At the r²SCAN level, CaAgTl in P-6m2, no. 187 shows a volume per atom of 25 Å³/atom.